First-principles data

dissociative ionization of gaseous InCl(NH2)2 to InCl(NH2)⁺ + NH2 + 2e⁻ by electron impact was studied in B2GP-PLYP-D3(BJ)//ωB97X-D3(BJ) (remark: not checked against measurements), where its thermochemical threshold energy at 0 K equals 10.38 eV. Within r²SCAN, the O-site N dopant in low-density a-InGaZnO4 (5.24 g/cc) (O site originally coordinated by two Ga at 1.81 and 1.85 Å and one Zn at 2.01 Å) (remark: a learned potential made the glass; not checked against measurements, and a related check on crystals missed; a single hole may be bound too weakly; one site in one model; may include the glass's own relaxation; includes a lasting rearrangement of the glass) is found to have an effective correlation energy U of 0.91 eV. The reaction BuSH → SBu* + H* (by S-H scission, with the H going to the surface's O; BuSH = butanethiol) on (2×1) oxygen-covered Mo(110) surface (½ ML in threefold sites) (in-plane cell area 1.12 nm²) was studied in rev-vdW-DF2//r2SCAN+rVV10 (remark: not checked against measurements), where its reaction energy (from the separated reactants to the adsorbed products) equals -1.60 eV. An In atom (bonded to 5 O and 1 H; to 6 O without the defect; 2.31 Å from the defect) at an O vacancy holding one H (charge -1; as H on metal; the missing O was bonded to 2 In, 1 Ga and 1 Zn; nearest metals Zn at 1.9 Å, In at 2.0 Å, In at 2.5 Å, Ga at 2.6 Å and Zn at 3.2 Å) in amorphous In-Ga-Zn oxide (In:Ga:Zn = 2:1:2) was studied in HSE06 on r2SCAN geometries (remark: such values missed their lab check, which had only other elements; a learned potential made the glass; metals trap two of the electrons, and in HSE06 such forms are almost never as stable as charge +1), where its quadrupole coupling C_Q of ¹¹⁵In equals 212 MHz. A step running parallel to [010] on Al-terminated (100) terraces of AlRu [Pm-3m] (unreconstructed, one layer high, from the vicinal (401) surface with terraces 11.9 Å wide, second lowest-energy edge termination in PBEsol at midway chemical potentials, whose least coordinated atom is Al with 8 neighbours, with 0.5 fewer Al atoms per period than the crystal and its terraces would have) was studied in GGA-PBEsol (remark: such dipoles came out smaller than the few measured ones), where its step dipole moment per period (positive if it lowers the work function) equals -0.622 D. Within r2SCAN+rVV10, a single Rh adatom on bare wurtzite ZnO(10-10) (remark: this method missed its lab check on barriers) is found to have a hopping diffusion barrier in the easiest direction of 0.309 eV and a hopping diffusion barrier in the second easiest direction of 0.896 eV. Within r2SCAN-D4//ωB97X-D3(BJ), the gas-phase DEA reaction VCl4 + e⁻ → VCl3 + Cl⁻ (remark: not checked against measurements) is found to have a thermochemical threshold energy at 0 K of -0.10 eV. [RuF2(H2O)4]+ in water (doublet state, octahedral geometry) was studied in B3LYP-D4/C-PCM with no outer waters, where its bond length from Ru to F equals 1.939 Å, its shortest bond length from Ru to water equals 2.080 Å and its longest bond length from Ru to water equals 2.101 Å. the dissociation of BOC(CF3)(CHC(CF3)(O))* into hfac* and B* on Ir(111) (hfac: hexafluoroacetylacetonate) was studied in rev-vdW-DF2 (remark: not checked against measurements), where its reaction energy (each species adsorbed separately) equals 0.96 eV. Within r²SCAN, an O vacancy holding two H in amorphous In-Ga-Zn oxide (In:Ga:Zn = 2:1:1) (Fermi level at the conduction band minimum, against ½O2 and ½H2) (remark: a learned potential made the glass; not checked against measurements) is found to have a standard deviation over sites of the formation energy (charge +2) of 0.57 eV and a standard deviation over sites of the formation energy (charge 0) of 0.38 eV. The reaction Si-O + CH3OH → Si-OCH3 + H-O of one molecule with one Si-O bond in glassy SiO2 (at a typical Si–O–Si linkage of 126°, breaking bond 1.63 Å, target Si bonded to 4 O, leaving O to 2 Si) was studied in r2SCAN on r2SCAN+rVV10 geometries (remark: not checked against measurements; a learned potential made the glass), where its energy of the molecule beside the bond before it reacts (relative to the free gas and the empty glass) equals 0.51 eV. An O atom (bonded to 1 In, 1 Ga and 1 Zn; 3.25 Å from the defect) at interstitial H (charge +1; as a hydroxyl; nearest metals Zn at 2.4 Å, Zn at 2.4 Å, In at 2.6 Å, Zn at 2.8 Å and Zn at 2.9 Å) in amorphous In-Ga-Zn-O (In:Ga:Zn = 3:1:1) was studied in r²SCAN (remark: such values missed their lab check; a learned potential made the glass), where its quadrupole coupling C_Q of ¹⁷O equals 4.31 MHz and its field-gradient asymmetry η equals 0.81. Within B2GP-PLYP-D3(BJ)//ωB97X-D3(BJ), cleavage of the TiCl3–Br bond in gas-phase TiCl3Br (remark: not checked against measurements) is found to have a bond dissociation energy at 0 K of 3.42 eV. A substitutional La impurity at the Zr site in monoclinic ZrO2 [P21/c] (charge 0, spin 1/2, about C1 symmetry, nucleus: Zr with 7 O at 2.03 to 2.47 Å, 2.05 Å from the atom with the most spin) was studied in HSE (remark: a lower, rearranged state exists; the isotropic part is numerically unsure by about 3 MHz; the isotropic part lacks core polarization), where its isotropic ⁹¹Zr hyperfine coupling a equals 14.1 MHz. the gas-phase dissociative ionization e⁻ + GeCl2(NMe3) → GeCl(NMe3) + Cl⁺ + 2 e⁻ was studied in B2GP-PLYP-D3(BJ)//ωB97X-D3(BJ) (remark: not checked against measurements), where its thermochemical threshold energy at 0 K equals 17.03 eV. Within r2SCAN ΔSCF on HSE06 geometries, an O atom (bonded to 2 Si at 1.61 to 1.64 Å with an angle of 147°; 2.6 Å into the amorphous SiO2 from the Si/SiO2 interface at the channel's lower face) in a stack of HfO2/SiO2 gate stack on Si(001) (remark: atoms' shifts narrowly missed their lab check; one small model of the interface) is found to have a core-level O 1s binding-energy shift (relative to the mean line inside the amorphous SiO2 on the channel's upper face) of -0.01 eV.